Relaxed structures from a DFT study of interstitial H near the interface of Al2O3 on Ge(001)

They can include metastable forms and reference structures, such as a clean host or a free molecule. Learned potentials proposed many of the starting structures, and made any amorphous part.

A periodic cell (Al52Ge96H5O90, charge -1), relaxed in r2SCAN:
243
Lattice="11.3521 0 0 0 11.3521 0 0.9681 0.4424 29.8057" pbc="T T T"
O 8.514 8.753 0.068
Ge 5.097 10.588 0.406
Ge 2.051 1.972 0.52
Ge 4.394 4.237 0.488
Ge 7.509 1.426 0.688
Ge 10.597 4.826 0.742
Ge 1.05 6.501 0.79
Ge 7.473 7.44 0.84
Ge 9.862 9.725 0.874
Ge 3.423 0.365 1.825
Ge 5.984 2.931 1.918
H 3.117 8.755 1.858
Ge 0.286 2.999 1.963
Ge 3.074 5.746 1.964
Ge 0.192 8.422 2.03
Ge 5.852 8.796 1.997
Ge 8.867 5.844 2.111
Ge 8.8 0.091 2.218
Ge 2.196 9.698 2.735
Ge 7.376 4.38 3.384
Ge 4.526 7.208 3.357
Ge 10.355 1.487 3.487
Ge 4.642 1.594 3.511
Ge 1.775 4.292 3.473
Ge 10.197 7.229 3.646
Ge 7.367 9.993 3.551
Ge 0.525 11.314 4.679
Ge 8.833 2.947 4.791
Ge 5.976 5.81 4.797
Ge 3.133 8.646 4.778
Ge 5.993 0.119 4.911
Ge 3.147 2.917 4.934
Ge 0.334 5.742 4.88
Ge 8.805 8.667 5.013
Ge 1.7 7.258 6.25
Ge 10.289 10.178 6.248
Ge 1.663 1.484 6.272
Ge 7.416 1.564 6.283
Ge 4.557 4.415 6.261
Ge 10.222 4.363 6.265
Ge 7.354 7.205 6.309
Ge 4.514 10.06 6.257
Ge 3.123 0.126 7.689
Ge 8.829 0.149 7.704
Ge 0.29 2.962 7.682
Ge 5.971 2.989 7.678
Ge 3.128 5.835 7.668
Ge 8.812 5.792 7.683
Ge 0.261 8.669 7.666
Ge 5.937 8.662 7.686
Ge 4.556 1.545 9.104
Ge 10.236 1.567 9.122
Ge 1.7 4.405 9.097
Ge 7.413 4.374 9.098
Ge 4.536 7.241 9.096
Ge 10.215 7.229 9.113
Ge 1.708 10.052 9.081
Ge 7.379 10.08 9.104
Ge 5.997 0.163 10.549
Ge 3.09 2.94 10.51
Ge 8.808 2.963 10.538
Ge 5.991 5.824 10.459
Ge 11.651 5.823 10.545
Ge 3.099 8.641 10.499
Ge 8.783 8.65 10.53
Ge 11.675 11.491 10.492
Ge 4.561 4.396 11.816
Ge 10.25 4.351 11.949
Ge 4.504 10.081 11.877
Ge 10.229 10.118 11.882
Ge 1.681 1.523 12.001
Ge 7.433 1.565 12.015
Ge 7.347 7.215 11.951
Ge 1.696 7.277 11.977
Ge 5.933 3.047 13.307
Ge 3.175 5.78 13.251
Ge 8.823 5.782 13.322
Ge 5.867 8.671 13.301
Ge 11.621 8.774 13.354
Ge 3.134 11.436 13.393
Ge 8.949 11.516 13.414
Ge 11.55 2.867 13.457
Ge 1.803 4.314 14.635
Ge 7.353 10.092 14.601
Ge 4.65 1.496 14.722
Ge 10.19 7.308 14.681
Ge 7.45 4.326 14.776
Ge 4.471 7.21 14.753
Ge 1.637 10.16 14.921
Ge 10.124 1.625 15.15
Ge 11.763 5.882 15.824
Ge 6.45 0.498 15.977
Ge 6.257 6.061 15.985
Ge 8.557 8.579 16.026
Ge 3.109 2.795 16.099
Ge 2.775 8.365 16.151
Ge 7.939 2.474 16.368
Ge 0.566 0.44 16.567
O 7.461 7.243 16.678
O 1.488 7.063 16.826
H 11.041 5.19 16.995
O 1.77 1.911 17.092
O 6.376 3.139 17.379
O 9.1 9.502 17.381
H 5.942 11.517 17.367
O 3.575 9.126 17.474
O 3.582 3.552 17.645
O 5.771 5.851 17.718
O 8.704 2.324 18.06
O 11.71 11 18.089
O 6.473 9.157 18.197
Al 5.247 4.224 18.392
Al 6.597 7.348 18.536
Al 1.842 3.144 18.567
Al 0.988 6.756 18.583
Al 4.78 9.177 18.689
O 1.685 5.088 18.809
Al 7.047 2.413 18.977
O 11.41 3.056 18.981
Al 8.344 9.371 18.985
O 5.77 1.284 19.229
O 1.265 8.32 19.2
O 10.746 6.204 19.327
O 8.136 7.575 19.387
Al 11.695 9.778 19.384
Al 9.864 2.216 19.534
O 5.057 7.677 19.576
O 6.61 3.957 19.73
O 4.364 4.771 19.828
O 10.058 9.163 19.834
O 4.452 10.394 19.928
Al 11.197 4.576 20.031
O 7.701 10.654 20.047
O 2.491 3.007 20.222
Al 6.018 11.295 20.22
O 8.104 1.885 20.349
Al 2.707 4.923 20.332
Al 9.781 7.433 20.322
O 10.258 0.692 20.553
O 9.766 3.735 20.683
O 1.355 10.695 20.697
Al 5.622 4.421 21.135
O 2.956 6.571 21.084
Al 3.093 10.473 21.091
O 1.056 4.965 21.282
Al 4.526 7.496 21.268
Al 8.539 11.661 21.353
Al 8.404 3.115 21.608
Al 11.613 0.438 21.653
O 5.65 6.12 21.699
O 11.162 7.379 21.715
O 8.771 6.966 21.809
Al 2.722 2.386 21.869
Al 1.393 6.616 21.922
O 3.446 0.65 22.017
O 3.508 8.988 22.005
O 6.265 11.525 21.993
O 4.571 3.289 22.063
O 6.244 8.509 22.104
O 0.961 1.896 22.316
O 7.26 4.209 22.339
Al 7.07 6.973 22.28
O 8.811 1.666 22.577
O 8.499 10.333 22.679
Al 10.03 7.099 23.05
Al 4.906 0.599 23.065
Al 6.76 9.861 23.113
O 11.263 10.888 23.155
O 2.573 3.251 23.489
O 1.711 6.707 23.585
Al 4.293 3.454 23.814
Al 3.847 9.063 23.765
O 7.394 6.435 23.948
O 5.108 10.372 23.862
Al 0.892 2.692 24.044
Al 9.755 10.245 23.984
Al 7.107 4.58 24.099
O 10.376 5.777 24.218
O 9.991 8.446 24.175
O 4.822 1.822 24.319
Al 8.857 1.828 24.292
O 10.286 2.89 24.426
O 4.437 7.586 24.368
O 5.302 4.768 24.521
O 7.365 2.757 24.576
O 2.58 10.015 24.637
Al 1.039 10.91 24.563
Al 12.123 5.92 24.718
O 7.137 9.11 24.832
O 1.316 1.233 25.042
O 9.011 11.563 25.003
O 0.87 4.235 25.171
Al 9.926 4.398 25.388
Al 4.897 6.337 25.436
Al 7.642 7.458 25.374
O 11.196 10.063 25.576
O 8.149 4.711 25.671
Al 10.708 8.248 25.942
Al 5.166 1.464 26.065
O 12.005 6.97 26.135
O 6.571 11.725 26.189
Al 7.296 3.24 26.335
Al 6.42 9.965 26.271
O 9.041 7.628 26.415
Al 3.233 10.141 26.372
O 3.714 0.573 26.463
O 6.339 6.87 26.466
O 2.762 3.095 26.648
O 3.76 5.871 26.707
Al 2.116 1.442 26.755
O 5.65 2.975 26.822
Al 8.383 11.673 26.752
O 8.505 2.147 26.919
O 2.741 8.496 26.946
O 4.871 9.575 26.919
Al 0.902 3.839 26.95
O 10.443 4.059 27.041
O 1.672 10.976 27.208
Al 2.134 6.826 27.264
O 7.914 9.948 27.322
Al 11.253 10.566 27.44
O 11.925 2.166 27.467
Al 3.455 4.346 27.615
O 9.977 11.74 27.579
O 10.71 8.898 27.653
Al 10.136 2.274 27.768
O 1.765 5.084 27.857
Al 8.98 8.657 27.962
Al 6.401 6.811 28.28
Al 3.877 8.599 28.414
O 6.241 5.176 28.873
O 8.004 7.443 28.906
H 5.617 10.481 28.884
O 2.582 1.381 28.979
O 2.553 7.31 28.962
O 5.248 7.783 29.048
Al 2.117 11.059 28.98
H 10.957 4.976 29.192
O 11.761 10.79 29.299
O 9.638 2.606 29.436
O 3.947 3.781 29.358
O 3.306 9.95 29.364
O 7.414 0.724 29.614

A periodic cell (Al52Ge96H5O90, charge -1), relaxed in r2SCAN:
243
Lattice="11.3521 0 0 0 11.3521 0 0.9681 0.4424 29.8057" pbc="T T T"
O 8.393 8.787 0
Ge 5.023 10.592 0.437
Ge 2.037 1.969 0.525
Ge 4.421 4.186 0.475
Ge 7.531 1.383 0.713
Ge 10.568 4.863 0.729
Ge 1.097 6.462 0.771
Ge 7.409 7.458 0.791
Ge 9.936 9.454 0.9
Ge 3.376 0.383 1.892
Ge 6.034 2.924 1.912
Ge 0.283 3.044 1.945
Ge 3.107 5.713 1.941
Ge 5.827 8.819 1.996
Ge 8.839 5.907 2.069
Ge 8.875 11.348 2.129
Ge 0.568 8.245 2.336
Ge 1.785 10.246 3.234
Ge 4.451 7.273 3.33
H 1.677 7.464 3.285
Ge 10.244 1.571 3.389
Ge 7.352 4.448 3.36
Ge 4.665 1.637 3.51
Ge 1.759 4.327 3.475
Ge 7.353 10.053 3.518
Ge 10.16 7.232 3.636
Ge 3.072 8.722 4.749
Ge 0.357 0.207 4.789
Ge 8.801 3.012 4.784
Ge 5.941 5.888 4.775
Ge 5.988 0.148 4.911
Ge 3.17 2.97 4.909
Ge 0.309 5.76 4.891
Ge 8.757 8.681 4.96
Ge 1.706 7.266 6.239
Ge 4.529 10.063 6.25
Ge 10.267 10.123 6.242
Ge 1.748 1.553 6.309
Ge 7.424 1.588 6.269
Ge 10.229 4.368 6.277
Ge 4.571 4.455 6.256
Ge 7.353 7.227 6.309
Ge 3.159 0.121 7.7
Ge 8.854 0.175 7.684
Ge 0.29 2.969 7.697
Ge 5.984 3.012 7.669
Ge 8.815 5.803 7.68
Ge 3.142 5.862 7.669
Ge 0.285 8.664 7.671
Ge 5.95 8.68 7.691
Ge 4.569 1.573 9.103
Ge 10.247 1.571 9.134
Ge 1.715 4.423 9.091
Ge 7.415 4.395 9.101
Ge 10.212 7.243 9.112
Ge 4.548 7.261 9.102
Ge 1.71 10.073 9.083
Ge 7.401 10.096 9.093
Ge 6.016 0.182 10.537
Ge 3.098 2.957 10.511
Ge 8.811 2.978 10.536
Ge 5.996 5.841 10.466
Ge 11.654 5.833 10.539
Ge 3.103 8.657 10.497
Ge 8.791 8.665 10.532
Ge 11.681 11.5 10.504
Ge 4.568 4.411 11.82
Ge 10.257 4.362 11.948
Ge 4.516 10.095 11.867
Ge 10.236 10.126 11.889
Ge 1.692 1.536 12.003
Ge 7.441 1.578 12.016
Ge 7.355 7.228 11.954
Ge 1.703 7.288 11.972
Ge 5.938 3.057 13.307
Ge 3.178 5.792 13.252
Ge 8.83 5.792 13.324
Ge 5.872 8.683 13.298
Ge 11.627 8.778 13.355
Ge 3.146 11.446 13.389
Ge 8.954 11.526 13.416
Ge 11.556 2.876 13.456
Ge 1.807 4.323 14.636
Ge 7.357 10.101 14.601
Ge 4.656 1.504 14.723
Ge 10.196 7.316 14.685
Ge 7.456 4.333 14.776
Ge 4.476 7.221 14.752
Ge 1.647 10.166 14.916
Ge 10.129 1.635 15.152
Ge 11.767 5.888 15.827
Ge 6.454 0.504 15.979
Ge 6.26 6.067 15.983
Ge 8.558 8.585 16.026
Ge 3.111 2.8 16.098
Ge 2.777 8.369 16.153
Ge 7.94 2.48 16.372
Ge 0.57 0.442 16.565
O 7.464 7.248 16.674
O 1.494 7.065 16.829
H 11.043 5.195 16.995
O 1.771 1.915 17.087
O 6.378 3.141 17.376
O 9.097 9.509 17.381
H 5.945 11.524 17.369
O 3.574 9.133 17.475
O 3.584 3.554 17.644
O 5.773 5.854 17.715
O 8.705 2.324 18.063
O 11.712 10.999 18.085
O 6.471 9.157 18.197
Al 5.248 4.227 18.392
Al 6.595 7.35 18.541
Al 1.84 3.144 18.568
Al 0.99 6.756 18.588
Al 4.778 9.177 18.691
O 1.685 5.086 18.808
Al 7.048 2.413 18.979
O 11.408 3.054 18.98
Al 8.344 9.371 18.986
O 5.772 1.282 19.224
O 1.265 8.322 19.198
O 10.747 6.202 19.327
O 8.136 7.575 19.384
Al 11.694 9.779 19.384
Al 9.864 2.213 19.538
O 5.053 7.677 19.576
O 6.607 3.957 19.726
O 4.363 4.77 19.825
O 10.058 9.161 19.833
O 4.45 10.396 19.928
Al 11.196 4.574 20.032
O 7.7 10.654 20.046
O 2.488 3.003 20.221
Al 6.016 11.294 20.22
Al 2.707 4.92 20.333
Al 9.781 7.431 20.324
O 8.103 1.884 20.352
O 10.257 0.687 20.556
O 9.766 3.732 20.686
O 1.35 10.694 20.698
Al 5.621 4.418 21.135
O 2.954 6.569 21.084
Al 3.089 10.473 21.09
O 1.057 4.96 21.281
Al 4.525 7.495 21.271
Al 8.537 11.657 21.356
Al 8.407 3.11 21.615
Al 11.609 0.432 21.662
O 5.649 6.117 21.695
O 11.162 7.372 21.716
O 8.77 6.963 21.806
Al 2.715 2.383 21.871
Al 1.392 6.609 21.925
O 3.443 0.649 22.014
O 3.501 8.986 22.002
O 6.261 11.522 21.993
O 4.563 3.289 22.059
O 6.24 8.505 22.099
O 0.957 1.89 22.323
O 7.256 4.203 22.336
Al 7.069 6.969 22.277
O 8.811 1.66 22.581
O 8.494 10.325 22.676
Al 4.901 0.594 23.063
Al 10.028 7.09 23.052
Al 6.753 9.856 23.112
O 11.261 10.881 23.163
O 2.569 3.243 23.494
O 1.712 6.693 23.587
Al 4.29 3.449 23.81
Al 3.834 9.062 23.763
O 7.394 6.429 23.944
O 5.099 10.367 23.858
Al 9.75 10.234 23.982
Al 0.891 2.681 24.058
Al 7.104 4.574 24.099
O 10.373 5.765 24.216
O 9.991 8.44 24.172
O 4.817 1.818 24.315
Al 8.855 1.822 24.297
O 10.284 2.883 24.429
O 4.428 7.581 24.353
O 5.297 4.764 24.512
O 7.362 2.753 24.57
O 2.573 10.015 24.639
Al 1.027 10.903 24.581
Al 12.118 5.908 24.718
O 7.124 9.105 24.827
O 9.013 11.552 24.998
O 1.306 1.225 25.063
O 0.87 4.226 25.18
Al 9.923 4.39 25.392
Al 4.883 6.331 25.421
Al 7.63 7.454 25.37
O 11.195 10.05 25.594
O 8.145 4.703 25.672
Al 10.7 8.243 25.947
Al 5.16 1.458 26.061
O 11.999 6.963 26.131
O 6.567 11.724 26.175
Al 7.294 3.229 26.334
Al 6.411 9.966 26.267
O 6.319 6.86 26.448
O 9.028 7.628 26.406
Al 3.228 10.14 26.373
O 3.708 0.568 26.465
O 2.753 3.08 26.666
O 3.747 5.861 26.692
Al 8.39 11.659 26.742
Al 2.109 1.425 26.786
O 5.645 2.97 26.814
O 8.509 2.131 26.901
O 2.748 8.491 26.935
O 4.868 9.583 26.938
Al 0.901 3.827 26.961
O 10.441 4.047 27.044
O 1.677 10.958 27.238
Al 2.127 6.822 27.251
O 7.901 9.948 27.309
O 11.924 2.159 27.497
Al 11.253 10.54 27.486
Al 3.455 4.339 27.614
O 9.979 11.726 27.588
O 10.699 8.87 27.662
Al 10.131 2.26 27.774
O 1.764 5.079 27.861
Al 8.959 8.655 27.965
Al 6.37 6.781 28.257
Al 3.869 8.595 28.416
O 6.216 5.14 28.834
O 2.513 7.331 28.942
O 7.963 7.412 28.869
H 5.542 10.55 28.89
O 2.578 1.341 29.009
O 5.22 7.745 29.043
Al 2.115 11.011 29.023
H 10.95 4.994 29.171
O 11.767 10.709 29.335
O 9.596 2.607 29.424
O 3.941 3.759 29.357
O 3.318 9.914 29.427
O 7.316 0.769 29.677

A periodic cell (Al52Ge96H5O90, charge -1), relaxed in r2SCAN:
243
Lattice="11.3521 0 0 0 11.3521 0 0.9681 0.4424 29.8057" pbc="T T T"
O 8.549 8.75 0.084
Ge 5.213 10.65 0.284
Ge 2.157 2.088 0.43
Ge 4.454 4.263 0.434
Ge 7.57 1.433 0.634
Ge 10.596 4.837 0.745
Ge 1.075 6.51 0.807
Ge 7.464 7.458 0.835
Ge 9.912 9.703 0.889
Ge 3.6 0.548 1.598
Ge 6.003 2.918 1.867
Ge 0.334 2.989 1.904
Ge 3.091 5.719 1.939
Ge 5.821 8.841 1.948
Ge 8.815 5.805 2.078
Ge 0.173 8.375 2.117
Ge 8.788 0.056 2.192
H 2.451 10.808 2.335
Ge 4.456 7.255 3.315
Ge 10.3 1.527 3.399
Ge 7.331 4.367 3.355
Ge 4.673 1.607 3.474
Ge 1.759 4.29 3.457
Ge 1.564 9.885 3.473
Ge 7.332 9.993 3.536
Ge 10.117 7.154 3.636
Ge 8.78 2.931 4.779
Ge 5.909 5.815 4.76
Ge 3.046 8.55 4.85
Ge 0.269 0.073 4.862
Ge 5.95 0.095 4.899
Ge 3.139 2.897 4.883
Ge 0.289 5.705 4.881
Ge 8.739 8.615 4.983
Ge 4.529 4.382 6.248
Ge 4.485 10.007 6.248
Ge 1.707 1.476 6.294
Ge 7.385 1.524 6.278
Ge 10.188 4.312 6.263
Ge 1.67 7.153 6.315
Ge 7.306 7.161 6.306
Ge 10.187 10.062 6.326
Ge 0.25 2.903 7.686
Ge 5.941 2.952 7.665
Ge 3.095 5.735 7.704
Ge 8.775 5.745 7.68
Ge 5.898 8.611 7.693
Ge 11.592 8.594 7.695
Ge 3.113 11.413 7.706
Ge 8.762 11.458 7.729
Ge 4.532 1.512 9.11
Ge 10.196 1.513 9.133
Ge 1.669 4.329 9.125
Ge 7.371 4.336 9.101
Ge 4.493 7.187 9.101
Ge 10.171 7.175 9.131
Ge 1.667 10.013 9.096
Ge 7.33 10.027 9.129
Ge 3.051 2.872 10.53
Ge 8.77 2.925 10.54
Ge 5.952 5.783 10.469
Ge 3.064 8.597 10.504
Ge 8.742 8.599 10.543
Ge 11.635 11.449 10.512
Ge 11.611 5.763 10.551
Ge 5.956 11.473 10.559
Ge 4.522 4.35 11.821
Ge 4.464 10.041 11.888
Ge 10.188 10.071 11.896
Ge 1.648 1.476 12.028
Ge 7.398 1.526 12.021
Ge 10.212 4.306 11.962
Ge 1.661 7.232 11.978
Ge 7.309 7.173 11.966
Ge 5.899 3.01 13.314
Ge 3.14 5.74 13.256
Ge 8.786 5.74 13.327
Ge 5.83 8.632 13.308
Ge 11.59 8.73 13.364
Ge 3.097 11.388 13.409
Ge 8.91 11.477 13.425
Ge 11.512 2.827 13.469
Ge 1.765 4.282 14.644
Ge 7.309 10.06 14.613
Ge 4.617 1.459 14.728
Ge 10.156 7.266 14.686
Ge 7.42 4.29 14.785
Ge 4.438 7.174 14.758
Ge 1.608 10.122 14.938
Ge 10.092 1.591 15.161
Ge 11.726 5.847 15.841
Ge 6.413 0.469 15.994
Ge 6.23 6.033 15.989
Ge 8.533 8.552 16.024
Ge 3.082 2.769 16.102
Ge 2.75 8.332 16.159
Ge 7.92 2.439 16.375
Ge 0.542 0.418 16.576
O 7.436 7.218 16.682
O 1.45 7.039 16.833
H 11.01 5.155 17.014
O 1.75 1.889 17.101
O 6.363 3.131 17.385
O 9.093 9.477 17.371
H 5.88 11.479 17.372
O 3.568 9.096 17.471
O 3.561 3.537 17.645
O 5.746 5.84 17.722
O 8.696 2.318 18.066
O 11.692 10.995 18.105
O 6.471 9.151 18.194
Al 5.233 4.213 18.395
Al 6.59 7.339 18.534
Al 1.836 3.138 18.571
Al 0.975 6.755 18.59
Al 4.776 9.172 18.683
O 1.672 5.085 18.82
Al 7.044 2.421 18.986
O 11.406 3.055 18.986
Al 8.337 9.367 18.979
O 5.764 1.298 19.242
O 1.262 8.318 19.205
O 10.737 6.204 19.334
O 8.128 7.57 19.388
Al 11.69 9.774 19.395
Al 9.861 2.22 19.537
O 5.056 7.678 19.577
O 6.611 3.969 19.73
O 4.359 4.77 19.83
O 10.05 9.163 19.832
O 4.453 10.399 19.916
Al 11.202 4.578 20.035
O 7.705 10.662 20.037
O 2.488 3.011 20.226
Al 6.021 11.296 20.212
Al 2.703 4.927 20.335
Al 9.775 7.436 20.321
O 8.101 1.895 20.357
O 10.258 0.7 20.561
O 9.768 3.741 20.686
O 1.356 10.702 20.701
Al 5.626 4.435 21.133
O 2.959 6.58 21.08
Al 3.097 10.487 21.084
O 1.056 4.977 21.291
Al 4.525 7.505 21.269
Al 8.536 0.322 21.352
Al 8.409 3.126 21.615
Al 11.618 0.453 21.656
O 5.654 6.133 21.7
O 11.168 7.4 21.71
O 8.777 6.986 21.815
Al 2.733 2.396 21.871
Al 1.397 6.634 21.916
O 3.46 0.662 22.013
O 3.515 9.005 22
O 6.279 11.534 21.984
O 4.581 3.3 22.062
O 6.255 8.528 22.1
O 0.974 1.906 22.321
O 7.268 4.225 22.343
Al 7.074 6.99 22.278
O 8.816 1.678 22.583
O 8.509 10.352 22.679
Al 10.042 7.133 23.049
Al 4.924 0.62 23.055
Al 6.771 9.878 23.109
O 11.276 10.911 23.165
O 2.587 3.265 23.488
O 1.727 6.744 23.576
Al 4.307 3.475 23.812
Al 3.858 9.095 23.756
O 7.401 6.459 23.95
O 5.125 10.397 23.86
Al 0.909 2.711 24.045
Al 9.763 10.275 23.982
Al 7.123 4.6 24.102
O 10.391 5.813 24.216
O 10.009 8.481 24.177
O 4.854 1.847 24.309
Al 8.879 1.847 24.296
O 4.459 7.618 24.344
O 10.306 2.913 24.422
O 5.315 4.792 24.519
O 7.394 2.781 24.587
O 2.602 10.048 24.64
Al 1.059 10.941 24.569
Al 12.139 5.96 24.71
O 7.162 9.137 24.829
O 9.041 11.587 25.017
O 1.337 1.261 25.056
O 0.88 4.272 25.154
Al 9.951 4.427 25.376
Al 4.925 6.378 25.412
Al 7.673 7.486 25.369
O 11.238 10.088 25.594
O 8.175 4.743 25.668
Al 10.734 8.291 25.942
Al 5.208 1.496 26.053
O 12.029 7.019 26.122
O 6.608 0.404 26.195
Al 7.336 3.271 26.344
Al 6.454 9.997 26.267
O 9.07 7.659 26.415
Al 3.269 10.183 26.37
O 3.753 0.611 26.453
O 6.361 6.906 26.453
O 2.787 3.144 26.609
O 3.774 5.945 26.677
Al 2.16 1.482 26.774
O 5.689 3.004 26.817
Al 8.421 11.706 26.78
O 8.545 2.18 26.936
Al 0.926 3.879 26.93
O 4.906 9.61 26.926
O 10.469 4.091 27.03
O 2.766 8.549 26.962
O 1.721 11.012 27.237
Al 2.141 6.886 27.26
O 7.95 9.976 27.319
O 11.97 2.215 27.474
Al 3.466 4.419 27.547
Al 11.304 10.592 27.458
O 10.033 0.422 27.586
O 10.741 8.928 27.665
Al 10.185 2.31 27.764
O 1.78 5.139 27.82
Al 9.012 8.686 27.96
Al 6.423 6.844 28.26
Al 3.886 8.638 28.436
H 5.683 10.511 28.794
O 2.643 1.434 28.936
O 6.363 5.211 28.866
O 8.007 7.498 28.894
O 2.509 7.384 28.974
O 5.232 7.761 29.043
Al 2.183 11.102 29.011
O 3.991 3.917 29.242
H 11.008 5.033 29.163
O 11.822 10.798 29.333
O 9.727 2.65 29.445
O 3.368 9.985 29.424
O 7.578 0.709 29.468
